DFT results

Formula & Space group & System & experimental value & Theory & Remark & Result \\
\hline
W$_{2}$VN$_{3}$ & #174 & - & - & DFT-PBE & doubtful: the smearing may have much effect on the result & largest local magnetic moment (spin contribution) 0.001 Bohr magnetons \\
cerium hexaboride & #221 & - & ordered moment 0.7 μB (CaB6 type, for Ce, 1.3 K) & PBEsol+D3(BJ) & - & largest local magnetic moment (spin contribution) 0.521 Bohr magnetons \\
MoSn3S8 & R-3m & -3.6% biaxial strain in the (11-20) plane, other dimensions held & - & r2SCAN+rVV10 & - & largest local magnetic moment (spin contribution) 1.577 Bohr magnetons \\
LuNiFeO$_{4}$ & #160 & - & - & DFT-PBE & - & largest local magnetic moment (spin contribution) 2.765 Bohr magnetons \\
KCr$_{3}$O$_{8}$ & #12 & +2% uniaxial strain along [001] & - & DFT (LDA) & - & largest local magnetic moment (spin contribution) 1.710 Bohr magnetons \\
V$_{3}$Co$_{20}$B$_{6}$ & #225 & - & - & DFT-PBE & - & largest local magnetic moment (spin contribution) 0.980 Bohr magnetons \\
CoCrCl$_{6}$ & - & two-dimensional structure, +4% uniaxial strain along a shortest lattice vector & - & PBEsol+U & doubtful: the run may have ended in a false, metastable or unconverged electronic or spin state & largest local magnetic moment (spin contribution) 2.813 Bohr magnetons \\
ScNiO3 & P4mm & on the lattice of ScFeO3 & - & DFT-PBEsol & - & largest local magnetic moment (spin contribution) 0.659 Bohr magnetons \\
ordered NiZr$_{0.5}$Ti$_{0.5}$O$_{3}$ & #146 & - & - & PW91 & - & largest local magnetic moment (spin contribution) 1.577 Bohr magnetons \\
FeCo$_{2}$Ga & #65 & - & - & DFT-PBEsol & - & largest local magnetic moment (spin contribution) 2.746 Bohr magnetons \\
MgFeCr$_{4}$O$_{8}$ & #44 & +0.75% uniaxial strain along [100] & - & DFT-PBEsol & - & largest local magnetic moment (spin contribution) 3.532 Bohr magnetons \\
Al$_4$FeHgSe$_8$ & F$\bar{4}$3m & biaxially strained by +1.5% in the (001) plane & - & DFT-PBEsol & - & largest local magnetic moment (spin contribution) 3.244 Bohr magnetons; total energy per atom referenced to zero strain 2.209 meV per atom; average of the two in-plane principal stresses (tension taken as positive) 1.098 GPa \\